Simulation summary

TiMoSeTe3, freestanding sheet by DFT (LDA) -> formation energy from the elements -0.46 eV per atom
Ir2Ni2SiGe (P3m1) by DFT-PBE -> formation energy from the elements -0.26 eV per atom
CaMg2Bi2 intermetallic (P-3m1) by PET-OMAD-S (machine-learned potential) -> formation energy from the elements -0.58 eV per atom
W2V2Ge3Si5 (Pm) by DFT (LDA) (remark: doubtful: it includes the strain energy of another functional's geometry) -> formation energy from the elements -0.33 eV per atom
WRe3S3Se5 (Pm) by PET-MAD-S 1.6 (machine-learned potential) (remark: doubtful: it includes the strain energy of another functional's geometry) -> formation energy from the elements -0.38 eV per atom
barium strontium cobalt fluoride (BaSr3Co4F16) (Cm) by PBE+U -> formation energy from the elements -3.28 eV per atom
CdMg3S2Se2 (P3m1) by DFT-PBEsol -> formation energy from the elements -1.12 eV per atom
GeSi3O8 (P312), P312-ordered, unlike-pair fraction 38% by PBE+D3 (remark: doubtful: it includes the strain energy of another functional's geometry) -> formation energy from the elements -2.53 eV per atom
lithium lutetium vanadium oxide (Li3LuV4O12) (P1) by PBE+U -> formation energy from the elements -2.60 eV per atom
InGa3Te4 (P3m1) by optB88-vdW (remark: doubtful: it includes the strain energy of another functional's geometry) -> formation energy from the elements -0.32 eV per atom
mercury cadmium selenide (HgCdSe2) (P3m1) by DFT-PBE -> formation energy from the elements -0.43 eV per atom
scandium aluminum nitride (ScAlN2) (P-6m2) by DFT-r2SCAN -> formation energy from the elements -1.62 eV per atom